Computed values

With r2SCAN+rVV10, we obtain for Bi2SeS3 (Cm) (remark: doubtful: it includes the strain energy of another functional's geometry) a ΔH_mix relative to BiSe2 (C2/m) and BiS2 (C2/m) of 3.919 meV per atom.